Compound	Symmetry	Case	Functional	Remark	Result
tetragonal (P42/nmc) Hf0.5Zr0.5O2 with Ce on 9.38% of the cation sites	-	stress-free, one quasi-random Zr15Hf14Ce3O64 cell	PBEsol	the same calculation in r2SCAN+rVV10 missed its lab check	total energy relative to the ferroelectric orthorhombic phase (Pca21) 26.7 meV per formula unit
CH<sub>3</sub>CHNHCH<sub>3</sub>* → CH<sub>3</sub>CNHCH<sub>3</sub>* + H* on Ir(111)	-	-	r2SCAN+rVV10//rev-vdW-DF2	the same calculation in rev-vdW-DF2 missed its lab check	activation energy (E<sub>a</sub>) relative to the adsorbed reactant state 0.40 eV
reaction N2* → 2 N* on Si-terminated CoSi2(111) precovered with 16.1 Si per nm²	-	A = 1.12 nm²	RPBE//rev-vdW-DF2	the surface itself rearranges; the products may have a lower form, or attract	E<sub>a</sub>,rev (from separately adsorbed products) 1.04 eV
H-terminated Si(100)-(2×1), one H per dimer atom	-	etch step (*Si)2(*SiH)GeF + HF(g) → (*Si)(*SiH)GeF2 + *SiH (HF breaking the Ge-Si back bond; Ge in place of the reacting Si atom), cell area 1.18 nm²	r2SCAN+rVV10	this method missed its lab check on barriers	intrinsic barrier from the adsorbed state 1.85 eV; ΔE<sub>TS</sub> (relative to the separated reactants) 1.29 eV; transition-state energy relative to the final state, E<sub>TS</sub> − E<sub>FS</sub> 1.36 eV
W	Im-3m	Mo<sub>W</sub> defect	PBEsol on r2SCAN geometries	not checked against measurements	heat of solution of Mo from bulk molybdenum -0.01 eV
reaction Co(Me-amd)2(g) → Co(s) + 2 CH3NCNCH3(g) + C2H4(g) + H2(g)	-	Me-amd: N,N'-dimethylacetamidinate	optB88-vdW//rev-vdW-DF2	this method missed its lab check, putting depositions too far uphill	reaction energy (electronic) 2.37 eV; free energy of reaction, ΔG<sub>r</sub>, at 200 °C and a partial pressure of 1 bar for each gas -0.08 eV; free energy of reaction, ΔG<sub>r</sub>, at 300 °C and a partial pressure of 1 bar for each gas -0.52 eV; free energy of reaction, ΔG<sub>r</sub>, at 400 °C and a partial pressure of 1 bar for each gas -0.96 eV
zinc-blende AlAs	F-43m	interstitial W, with the pure elements as reservoirs	rev-vdW-DF2 with HSE06 band edges	a lower state may be missing; not checked against measurements	defect formation energy E^f for a mid-gap Fermi level 4.30 eV; favored charge state for the Fermi level at the gap center 1 e
reaction cyclo[C(CH2CH3)CH2CH2CHCH]* → EtCpH* + H* on Ni/Si-terminated NiSi(111)	-	EtCpH: 1-ethylcyclopentadiene	RPBE//rev-vdW-DF2	-	activation energy (E<sub>a</sub>) relative to the adsorbed reactant state 1.41 eV
Re on Zr's site in free-standing monolayer 1T-ZrS2	-	-	r2SCAN+rVV10 with spin–orbit coupling	such values missed their lab check	E(0/1-) - E<sub>VBM</sub> 1.48 eV; E<sub>CBM</sub> - E(0/1-) 0.01 eV; CTL (0/-1) w.r.t. vacuum -5.28 eV; E(1-/2-) - E<sub>VBM</sub> 1.86 eV; E<sub>CBM</sub> - E(1-/2-) -0.36 eV; CTL (-1/-2) w.r.t. vacuum -4.90 eV
reaction Ti(N(CH3)2)2Cl2(g) + 15/4 [AlH(CH3)2]2(g) → Al3Ti(s) + 2 Al(N(CH3)2)(CH3)2(g) + 2 Al(CH3)2Cl(g) + 1/2 AlH2(CH3)(g) + 13/2 CH4(g)	-	-	r2SCAN+rVV10//rev-vdW-DF2	this method missed its lab check, putting depositions too far uphill	reaction energy (electronic) -2.47 eV; free energy of reaction, ΔG<sub>r</sub>, at 200 °C and a partial pressure of 1 bar for each gas -5.70 eV; free energy of reaction, ΔG<sub>r</sub>, at 300 °C and a partial pressure of 1 bar for each gas -6.42 eV; free energy of reaction, ΔG<sub>r</sub>, at 400 °C and a partial pressure of 1 bar for each gas -7.12 eV
indium gallium oxide (amorphous, 2 In per 1 Ga)	-	O atom (bonded to 2 In and 1 Ga; 2.56 Å from the defect) at an O vacancy holding one H (charge +1; as H on metal; the missing O was bonded to 1 In and 2 Ga; nearest metals Ga at 2.1 Å, Ga at 2.5 Å, In at 3.1 Å, Ga at 3.2 Å and Ga at 3.6 Å)	HSE06 on r2SCAN geometries	such values missed their lab check; a learned potential made the glass	nuclear quadrupole coupling constant C_Q of ¹⁷O 4.98 MHz
a-In–Ga–Zn–O with cation ratio In:Ga:Zn = 1:1:4	-	H atom (neighbours In at 1.77 Å (which has 5 O); nearest O at 2.45 and 2.72 Å) at interstitial H (charge -1; as H on metal; nearest metals In at 1.8 Å, Ga at 2.4 Å, Zn at 2.6 Å, Zn at 2.7 Å and Ga at 3.3 Å)	HSE06 on r2SCAN geometries	such values missed their lab check, which had only other elements; a learned potential made the glass; usually not the lowest form at this charge	²H quadrupole coupling constant C_Q 0.051 MHz; EFG asymmetry parameter η 0.13
gas-phase reaction Al(EtCp)I2 → Al(EtCp)I + I	-	-	ωB97M-V//PBE0-D3(BJ)	not checked against measurements	ΔH<sub>rxn</sub> at 298 K 308.2 kJ mol⁻¹
clean Ru(0001)	-	dicarbonyl(cyclopentadienyl)(ethyl)ruthenium adsorbed on a full inhibitor layer of bis(dimethylamino)dimethylsilane (bound by SiMe2(NMe2)2 → SiC6H17N2* + ½ H2; 1.9 per nm²), in-plane cell area 1.57 nm², pressure of the gas 10 Pa	transition-state theory on optB88-vdW//r2SCAN+rVV10	not checked against measurements; with estimated vibrations	log10 of the equilibrium fractional coverage of the molecular (non-dissociated) precursor state at 250 °C, ignoring its reactions -7.4
Hf<sub>0.5</sub>Zr<sub>0.5</sub>O<sub>2</sub> (Pca2₁) doped with Si at 3.12% of the cation sublattice	-	stress-free, Zr<sub>16</sub>Hf<sub>15</sub>SiO<sub>64</sub> SQS supercell, one configuration	LDA	not checked against measurements	tr(ε<sub>∞</sub>)/3 5.30
NH<sub>2</sub>/NH-terminated amorphous Si<sub>3</sub>N<sub>4</sub> (4.3 NH<sub>2</sub>/nm², 4.3 NH/nm²)	-	reaction N-H* + Ru(acac)3 → N-Ru(acac)2* + Hacac (Ru(acac)3 = tris(acetylacetonato)ruthenium), supercell area of 2.33 nm²	HSE06-D3(BJ)//r2SCAN+rVV10	not checked against measurements; its edge-sharing tetrahedra may be unusually reactive; one patch of a glass that a learned potential made; the slab has a lower form	ΔE<sub>r</sub> for forming the adsorbed products from the non-interacting reactants -0.14 eV; ΔE, separated reactants → separated products 0.57 eV; overall reaction energy, separated reactants to separated products (annealed surface) -0.25 eV; E<sub>des</sub> of the gaseous product 0.71 eV
a-In–Ga–Zn–O with cation ratio In:Ga:Zn = 2:1:3	-	O atom (bonded to 1 Ga and 3 Zn; to 1 In, 1 Ga and 2 Zn without the defect; 1.94 Å from the defect) at an O vacancy holding two H (charge +2; as one H on metal and a hydroxyl; the missing O was bonded to 1 In and 3 Zn; nearest metals Zn at 1.7 Å, Zn at 2.2 Å, Zn at 2.2 Å, In at 2.5 Å and Zn at 3.0 Å)	HSE06 on r2SCAN geometries	such values missed their lab check; a learned potential made the glass	nuclear quadrupole coupling constant C_Q of ¹⁷O 2.18 MHz
second transition state in the aqueous cleavage of the Si-Si bond of Si(SiH3)3-SiH3 (a cluster model of silicon) by OH⁻	-	3 further explicit waters, etchant at 1 mol/L, direct path with no adduct; at this point: H transfer	B3LYP-D4/C-PCM	-	Si(central)–Si(leaving) bond length 3.992 Å; imaginary frequency magnitude 818 cm-1
tungsten on the indium site with added hydrogen near the interface of a-Al<sub>2</sub>O<sub>3</sub> on a-In<sub>3</sub>GaZn<sub>2</sub>O<sub>8</sub>	-	6.5 Å deep in a-In<sub>3</sub>GaZn<sub>2</sub>O<sub>8</sub>, measured from interface 1	HISS	one site in one model; the glass itself may hold the carrier; the same calculation in HSE06 missed its lab check	E(+4/+3) − E<sub>V</sub>, with E<sub>V</sub> of amorphous In<sub>3</sub>GaZn<sub>2</sub>O<sub>8</sub> 2.20 eV
isolated neutral B–Ga diatomic system	-	zero of energy at infinitely separated atoms, lowest electronic state obtained	scalar-relativistic PBE0	not checked against measurements	interatomic potential at 0.1 Å 10847.3 eV; interatomic potential at 0.125 Å 7527.7 eV; interatomic potential at 0.15 Å 5448.5 eV; interatomic potential at 0.2 Å 3090.8 eV; interatomic potential at 0.25 Å 1906.8 eV; interatomic potential at 0.3 Å 1263.4 eV
vertical stack of monolayer PtS<sub>2</sub> (top) and polar monolayer α-In<sub>2</sub>Se<sub>3</sub> (bottom)	-	2×2/√3×√3 interface, twist θ = 30°, polar sheet strained to commensurability, its P toward PtS<sub>2</sub>, contact on its CN = 4 side	optB86b-vdW	not checked against measurements	CBM offset ΔE<sub>CBM</sub> of PtS<sub>2</sub> referenced to the polar layer -0.136 eV; PtS<sub>2</sub> CBM referenced to the vacuum level on the polar-layer side -5.778 eV
clean m-HfO<sub>2</sub>(001)	-	S atom (in C2H5S; bonded to C, and to 2 Hf of the surface) of reacted EtSH (split into C2H5S (on Hf) and H (on O)), surface coverage 0.95 nm⁻²	r2SCAN+rVV10	the surface is metastable, as it has a lower form; other products may be lower	length of the S–C bond 1.83 Å; shortest S–Hf bond length to the surface 2.63 Å; maximum S–Hf bond distance to the substrate 2.71 Å; height above the topmost non-hydrogen atom of the adsorbate-free surface 1.1 Å
MoSi<sub>2</sub>	I4/mmm	freestanding 0.59-nm-thick (101)-oriented thin film, 6 atomic planes, both sides ending in Si 0.99 Å above the adjacent Mo plane as cut, ordered F overlayer adsorbed on the upper side at 7.4 atoms nm⁻², current in the [1-1-1] direction at 300 K	PBEsol on rescaled r2SCAN geometries	not checked against measurements	Sharvin conductance per unit width with E<sub>F</sub> shifted by -0.2 eV 2.28 G₀/nm; Sharvin conductance per unit width with E<sub>F</sub> shifted by -0.1 eV 2.63 G₀/nm; Sharvin conductance per unit width with E<sub>F</sub> shifted by +0.1 eV 2.70 G₀/nm; Sharvin conductance per unit width with E<sub>F</sub> shifted by +0.2 eV 2.34 G₀/nm
CsCl-type RuAl with a Σ3 (11-1)/(-1-15)[1-10] asymmetric tilt grain boundary	-	-	PBEsol	not checked against measurements	excess energy of the grain boundary per unit area 1.014 J m⁻²